* first transition state in the aqueous cleavage of the Si-H bond of Si(GeH3)(SiH3)(OH)-H (a cluster model of SiGe) by OH⁻, 3 further explicit waters, etchant at 1 mol/L, associative path; at this point: Si-O forms and H transfer: ωB97M-V/SMD//B3LYP-D4 Si-H Wiberg bond order (bond to the leaving group) 0.93, intrinsic atomic orbital charge on the central Si 0.74 e, intrinsic atomic orbital charge on the leaving H -0.14 e, Si-O Wiberg bond order (forming bond) 0.12
* intermediate in the aqueous cleavage of the Si-H bond of Si(SiH3)(NH2)(OH)-H (a cluster model of silicon with nitrogen) by OH⁻, 3 further explicit waters, etchant at 1 mol/L, associative path; at this point: adduct: ωB97M-V/SMD//B3LYP-D4 Si-H Wiberg bond order (bond to the leaving group) 0.84, intrinsic atomic orbital charge on the central Si 1.19 e, intrinsic atomic orbital charge on the leaving H -0.23 e
* second transition state in the aqueous oxidation of the Si-H bond of SiH2F-H by peracetic acid, 3 further explicit waters, etchant at 1 mol/L, multistep oxidation; at this point: H-O forms, Si-H breaks, O-O breaks and H transfer: ωB97M-V/SMD//B3LYP-D4 Si-H Wiberg bond order (bond to the leaving group) 0.62, intrinsic atomic orbital charge on the central Si 1.15 e, intrinsic atomic orbital charge on the leaving H -0.20 e
* first transition state in the aqueous cleavage of the Si-H bond of SiH(GeH3)F-H (a cluster model of SiGe) by HF2⁻, 3 further explicit waters, etchant at 1 mol/L, associative path; at this point: Si-F forms and H transfer: ωB97M-V/SMD//B3LYP-D4 Si-H Wiberg bond order (bond to the leaving group) 0.92, intrinsic atomic orbital charge on the central Si 0.95 e, intrinsic atomic orbital charge on the leaving H -0.17 e, Si-F Wiberg bond order (forming bond) 0.18
* the first transition state in the aqueous oxidation of the Si-H bond of Si(GeH3)2(OH)-H (a cluster model of SiGe) by peracetic acid, 3 further explicit waters, etchant at 1 mol/L, multistep oxidation; at this point: Si-O forms and 2 H transfers: ωB97M-V/SMD//B3LYP-D4 Si-H Wiberg bond order (bond to the leaving group) 0.88, intrinsic atomic orbital charge on the central Si 0.78 e, intrinsic atomic orbital charge on the leaving H -0.17 e, Si-O Wiberg bond order (forming bond) 0.35
* the second transition state in the aqueous cleavage of the Si-H bond of SiH2(SiH3)-H (a cluster model of silicon) by F⁻, 3 further explicit waters, etchant at 1 mol/L, associative path; at this point: Si-H breaks and H transfer: ωB97M-V/SMD//B3LYP-D4 Si-H Wiberg bond order (bond to the leaving group) 0.19, intrinsic atomic orbital charge on the central Si 0.82 e, intrinsic atomic orbital charge on the leaving H -0.23 e
* the intermediate in the aqueous oxidation of the Si-H bond of Si(SiH3)(OH)2-H (a cluster model of silicon) by H2O2, 3 further explicit waters, etchant at 1 mol/L, multistep oxidation; at this point: adduct: ωB97M-V/SMD//B3LYP-D4 Si-H Wiberg bond order (bond to the leaving group) 0.82, intrinsic atomic orbital charge on the central Si 1.25 e, intrinsic atomic orbital charge on the leaving H -0.25 e
* intermediate in the aqueous oxidation of the Si-H bond of Si(SiH3)(PH2)(OH)-H (a cluster model of silicon with phosphorus) by H2O2, 3 further explicit waters, etchant at 1 mol/L, multistep oxidation; at this point: adduct: ωB97M-V/SMD//B3LYP-D4 Si-H Wiberg bond order (bond to the leaving group) 0.78, intrinsic atomic orbital charge on the central Si 0.89 e, intrinsic atomic orbital charge on the leaving H -0.27 e
* first transition state in the aqueous cleavage of the Si-H bond of SiF3-H by HF, 3 further explicit waters, etchant at 1 mol/L, associative path; at this point: Si-F forms and 2 H transfers: ωB97M-V/SMD//B3LYP-D4 Si-H Wiberg bond order (bond to the leaving group) 0.86, intrinsic atomic orbital charge on the central Si 1.85 e, intrinsic atomic orbital charge on the leaving H -0.19 e, Si-F Wiberg bond order (forming bond) 0.11
* the first transition state in the aqueous cleavage of the Si-H bond of Si(OSiH3)3-H (a cluster model of silicon's native oxide) by water (helped by HF), 3 further explicit waters, etchant at 1 mol/L, associative path; at this point: Si-O forms and 2 H transfers: ωB97M-V/SMD//B3LYP-D4 Si-H Wiberg bond order (bond to the leaving group) 0.82, intrinsic atomic orbital charge on the central Si 1.60 e, intrinsic atomic orbital charge on the leaving H -0.23 e, Si-O Wiberg bond order (forming bond) 0.43
* intermediate in the aqueous cleavage of the Si-H bond of SiH(GeH3)F-H (a cluster model of SiGe) by HF, 3 further explicit waters, etchant at 1 mol/L, associative path; at this point: adduct: ωB97M-V/SMD//B3LYP-D4 Si-H Wiberg bond order (bond to the leaving group) 0.90, intrinsic atomic orbital charge on the central Si 1.00 e, intrinsic atomic orbital charge on the leaving H -0.20 e
* second transition state in the aqueous oxidation of the Si-H bond of SiH(GeH3)2-H (a cluster model of SiGe) by H2O2, 3 further explicit waters, etchant at 1 mol/L, multistep oxidation; at this point: H-O forms, Si-H breaks and O-O breaks: ωB97M-V/SMD//B3LYP-D4 Si-H Wiberg bond order (bond to the leaving group) 0.70, intrinsic atomic orbital charge on the central Si 0.58 e, intrinsic atomic orbital charge on the leaving H -0.12 e
* first transition state in the aqueous cleavage of the Si-H bond of Si(OSiH3)2(SiH3)-H (a cluster model of silicon's native oxide) by water, 3 further explicit waters, in pure water, associative path; at this point: Si-O forms and 2 H transfers: ωB97M-V/SMD//B3LYP-D4 Si-H Wiberg bond order (bond to the leaving group) 0.84, intrinsic atomic orbital charge on the central Si 1.23 e, intrinsic atomic orbital charge on the leaving H -0.22 e, Si-O Wiberg bond order (forming bond) 0.49
* intermediate in the aqueous cleavage of the Si-H bond of Si(OSiH3)3-H (a cluster model of silicon's native oxide) by water (helped by ethylenediamine), 3 further explicit waters, etchant at 1 mol/L, associative path; at this point: adduct: ωB97M-V/SMD//B3LYP-D4 Si-H Wiberg bond order (bond to the leaving group) 0.79, intrinsic atomic orbital charge on the central Si 1.61 e, intrinsic atomic orbital charge on the leaving H -0.25 e
* the first transition state in the aqueous oxidation of the Si-H bond of Si(AsH2)(SiH3)(OH)-H (a cluster model of silicon with arsenic) by HO2⁻, 3 further explicit waters, etchant at 1 mol/L, multistep oxidation; at this point: Si-O forms: ωB97M-V/SMD//B3LYP-D4 Si-H Wiberg bond order (bond to the leaving group) 0.84, intrinsic atomic orbital charge on the central Si 0.82 e, intrinsic atomic orbital charge on the leaving H -0.23 e, Si-O Wiberg bond order (forming bond) 0.18